Computed values

compound, space group, case, functional, remark, result
Ir2CoAl3, P4/mmm, "neutral Co-on-Ir antisite, 24-atom cell, from the pure elements", BLYP, doubtful: it includes the strain energy of another functional's geometry, energy of formation 0.64 eV
Sc2CS, R-3m, "neutral C vacancy, 28-atom cell, from the pure elements", GGA-PBEsol, -, energy of formation 0.82 eV
La8As4Sb3P, I4/mmm, -, r2SCAN meta-GGA, -, crystallographic density Dx 5.936 g/cm³; average nearest-neighbor distance 3.130 Å; unit cell dimension a 8.941 Å; lattice parameter c 12.65 Å; average bond length from Sb to its 6 closest atoms 3.190 Å; average bond length from P to its 6 closest atoms 3.078 Å
SrAu3Zn2, P6/mmm, "Li_Zn, 16.7% Li-doped", r2SCAN meta-GGA, -, unit cell dimension a 5.818 Å; lattice parameter c 4.101 Å; average distance from the impurity site to the 6 nearest atoms 2.661 Å; per-atom volume change ΔV/V0 -0.291 %
3R-niobium diselenide, -, "Cl_Se (site 1 of 2), 1 out of 32", r2SCAN+D3(BJ), "doubtful: the cells may differ in a second way, such as a distortion that only some of them made, so their differences needn't come from the stated change", substitution energy E_sub -1.26 eV
VCo3, Pm-3m, "(111) surface, 10.0 Å film", r2SCAN meta-GGA, doubtful, surface energy 2.15 J m⁻²
TaCo2Al, Fm-3m, "Sb substituting for Ta, 1 in 8", r2SCAN+rVV10, -, substitution energy E_sub 1.90 eV
TiAu2, I4/mmm, "(1 0 1) facet, 6.3 Å thick", r2SCAN meta-GGA, -, net magnetization 0.37 μ_B/atom
GaAlS2Se, Cm, "neutral V_Al, supercell size: 30 atoms", r2SCAN+D3(BJ)-ATM, doubtful, net spin magnetization integrated over the cell 0.992 Bohr magnetons
Ti4TaN4, I4/m, "neutral V_Ti, supercell size: 36 atoms", HSE12s, -, density of states within about 0.4 eV of the Fermi energy 0.339 states/eV per atom
CsKCdSn, Amm2, "neutral V_Sn (site 1 of 2), supercell size: 32 atoms", PBE0, doubtful, theoretical width of the largest electronic gap close to EF 0.709 eV; theoretical energy separation between the highest filled and lowest empty states 0.709 eV
AsS2, -, "neutral V_S (next to 2 As) in a sheet, supercell size: 30 atoms", HSE06 hybrid DFT, -, theoretical width of the largest electronic gap close to EF 2.497 eV; theoretical energy separation between the highest filled and lowest empty states 2.497 eV